According to HSEsol, V₃Cu in Cmmm, #65 (at 5 GPa) has a lowest optical phonon at the zone centre (negative if imaginary) of 88.72 cm⁻¹.

At the DFT (r2SCAN) level, ZnY₃N in Pm3̄m, #221 shows a lowest optical phonon at the zone centre (negative if imaginary) of 96.11 cm⁻¹.